First-principles data

Q: What does PBE give for a neutral Ge vacancy (3-fold site) in SnGe2SeTe2 (space group P3m1) (24-atom cell, from the pure elements) (remark: doubtful)?
A: The formation energy is 0.54 eV.

Task: estimate the PBE+D3(BJ) result for a sheet of Mg4I5Br3 (space group Cm) (1 layer).
Answer: cleavage energy 0.20 J/m²